According to PET-OMat-S (machine-learned potential), an indium-on-aluminum substitution (In<sub>Al</sub>) (site 1 of 4) in monoclinic Al<sub>4</sub>ZrNa [No. 6] (1 of 16 replaced) has a ΔE<sub>sub</sub> of 0.11 eV.

According to PET-OMat-S (machine-learned potential), a cadmium-on-aluminum substitution (Cd<sub>Al</sub>) in rhombohedral ordered Ga<sub>0.5</sub>Al<sub>0.5</sub>Sb [No. 160] (1 of 7 replaced) has a ΔE<sub>sub</sub> of 0.50 eV.

At the SevenNet-0 (machine-learned potential) level, a tin substitutional on titanium in AlTiO3 [R-3, rhombohedral] (1 of 8 replaced) shows a ΔE<sub>sub</sub> of 4.59 eV.

According to MACE-MPA-0 (machine-learned potential), a nitrogen-on-oxygen substitution (N<sub>O</sub>) (next to 4 Y) in trigonal YLaO<sub>3</sub> [No. 164] (1 of 18 replaced) has a ΔE<sub>sub</sub> of 4.81 eV.

According to PBE+D3(BJ), an antimony-on-tin substitution (Sb<sub>Sn</sub>) (site 2 of 2) in trigonal Sn<sub>2</sub>TiS<sub>3</sub>Se<sub>3</sub> [No. 156] (1 of 8 replaced) (remark: doubtful) has a ΔE<sub>sub</sub> of 0.88 eV.

According to MACE-MPA-0 (machine-learned potential), a manganese-on-tungsten substitution (Mn<sub>W</sub>) in hexagonal WTiN<sub>2</sub> [No. 187] (1 of 9 replaced) has a ΔE<sub>sub</sub> of 0.40 eV.

According to PET-MAD-S 1.6 (machine-learned potential), As substituting for P in GaAlPSb [R3m] (1 in 7) has a ΔE<sub>sub</sub> of -0.07 eV.

At the PET-OMat-S (machine-learned potential) level, Cr substituting for W (site 3 of 4) in W2S3Se [Pmm2] (1 in 8) (remark: doubtful: it includes the strain energy of another functional's geometry) shows a ΔE<sub>sub</sub> of 0.64 eV.

At the SevenNet-l3i5 (machine-learned potential) level, S substituting for N (site 2 of 3) in HfZr3CN3 [R3m] (1 in 12) shows a ΔE<sub>sub</sub> of 1.38 eV.

According to PBE+D3, an aluminum-on-germanium substitution (Al<sub>Ge</sub>) in monoclinic Si<sub>2</sub>GeO<sub>6</sub> [No. 5] (1 of 4 replaced) (remark: doubtful: it includes the strain energy of another functional's geometry) has a ΔE<sub>sub</sub> of -1.49 eV.

At the r2SCAN level, an aluminum-on-copper substitution (Al<sub>Cu</sub>) in tetragonal CuSn<sub>3</sub>O<sub>4</sub> [No. 99] (1 of 4 replaced) (remark: doubtful: it includes the strain energy of another functional's geometry) shows a ΔE<sub>sub</sub> of -4.14 eV.

At the PBE level, a boron-on-silicon substitution (B<sub>Si</sub>) (site 2 of 7) in monoclinic ordered Ge<sub>0.3</sub>Si<sub>0.7</sub> [No. 8] (1 of 21 replaced) (remark: doubtful: it includes the strain energy of another functional's geometry) shows a ΔE<sub>sub</sub> of 0.93 eV.

At the PBEsol level, N substituting for C in HfZrC2 [R-3m] (1 in 14) shows a ΔE<sub>sub</sub> of -2.43 eV.

At the LDA level, a vanadium-on-niobium substitution in tetragonal NbTi<sub>2</sub>N<sub>3</sub> [No. 139] (1 of 5 replaced) (remark: doubtful: it includes the strain energy of another functional's geometry) shows a ΔE<sub>sub</sub> of -0.08 eV.

According to PBE, a silver-on-strontium substitution (Ag<sub>Sr</sub>) in monoclinic RuHfSr<sub>2</sub>O<sub>6</sub> [No. 12] (1 of 8 replaced) has a ΔE<sub>sub</sub> of 5.78 eV.

At the MACE-MPA-0 (machine-learned potential) level, a calcium-on-sodium substitution (Ca<sub>Na</sub>) in rhombohedral NaHF<sub>2</sub> [No. 166] (1 of 8 replaced) shows a ΔE<sub>sub</sub> of -1.77 eV.